Calculations on the etch step (*O)3Si(NH2) + HCl(g) → (*O)2SiCl(NH2) + *OH (HCl breaking the Si-O back bond) on (101) α-cristobalite SiO$_{2}$ bearing 4.9 NH$_{2}$ groups per nm² (1.63 nm² supercell) with HSE06-D3(BJ)//r2SCAN+rVV10 with a ωB97M-V cluster correction (remark: r2SCAN+rVV10 missed its lab check on barriers; a higher saddle may lie on the way; the surface is metastable, as it has a lower form) yield a transition-state energy (relative to the separated reactants) of 1.13 eV and a reverse barrier of 0.34 eV. Calculations on a Ga atom (neighbours O at 1.84, 1.84 and 1.85 Å; H at 1.67 Å; nearest metal Zn at 3.04 Å; 1.67 Å from the defect) at an O vacancy holding one H (charge +1; as H on metal; the missing O was bonded to 1 Ga and 2 Zn; nearest metals Ga at 1.7 Å, Zn at 1.9 Å, Zn at 2.1 Å, Ga at 3.2 Å and Zn at 3.2 Å) in amorphous Ga-Zn oxide (Ga:Zn = 1:5) with HSE06 ΔSCF on r2SCAN geometries (remark: not checked against measurements; a learned potential made the glass; without the cell's charged background, about 0.2 eV higher per unit of positive charge) yield a core-level Ga 2p binding-energy shift (relative to its element's mean in the defect-free film) of 0.51 eV. Calculations on a single adatom of Ru at a step of type A (square microfacet) on Ru(0001), its edge row having Co in every third site with transition-state theory on r2SCAN+rVV10 with PBEsol's prefactor (remark: this method missed its lab check on barriers; functionals disagree on its spin; the added element's arrangement is assumed) yield a rate per path of descending the step by a hop (25 °C) of 0.0029 s⁻¹, a rate per path of descending the step by a hop (100 °C) of 3.1 s⁻¹, a rate per path of descending the step by a hop (250 °C) of 8500 s⁻¹ and a rate per path of descending the step by a hop (400 °C) of 690000 s⁻¹. With r2SCAN on HSE06 geometries, we obtain for Ge on C's site next to N on C's site in C (Fd-3m) (charge 0, spin 1/2, about Cs symmetry, nucleus: C with 4 C at 1.53 to 1.55 Å, 2.34 Å from the atom with the most spin, mean of 2 alike) a net spin on the atom (in its Voronoi cell) of 0.033 electrons. With r2SCAN with HSE06 band edges, we obtain for a Pd interstitial defect in ordered In$_{0.5}$Al$_{0.5}$P (P$\bar{4}$m2) (remark: a lower state may be missing; a further charge may be stable) a highest stable charge of 1 e and a lowest stable charge of 0.00 e. Calculations on a C atom (bonded to H, 2 C and Ru; one of 8 alike) of intact adsorbed RuCp2 on bare monoclinic HfO2(001) (coverage 0.95 per nm²) with HSE06 ΔSCF on r2SCAN+rVV10 geometries (remark: not checked against measurements; the surface is metastable, as it has a lower form; a bond of the surface opens) yield a core-level C 1s binding-energy shift (relative to C bonded to H, 2 C and Ru in gaseous RuCp2) of 0.58 eV. With hybrid DFT (HSE06), we obtain for Nb substituting for Si in zinc blende Ge$_{0.5}$Si$_{0.5}$ (F$\bar{4}$3m) (remark: unreliable, as a larger cell changes the relaxation energy greatly) a relaxation energy (electron capture at charge 0) of 0.09 eV and a mean phonon energy (electron capture at charge 0) of 34 meV. Calculations on the reaction Zr* + 4 F* + 3 H2O(g) → ZrF(OH)3(g) + 3 HF(g) at the added Zr atom (originally bonded to 6 F) on (100) surface of β-ZrF$_{4}$ with one ZrF$_{4}$ unit added (surface unit cell of 1.54 nm²) with rev-vdW-DF2//r2SCAN+rVV10 (remark: r2SCAN+rVV10 missed its lab check on which materials etch) yield an overall reaction energy per atom removed of 2.99 eV.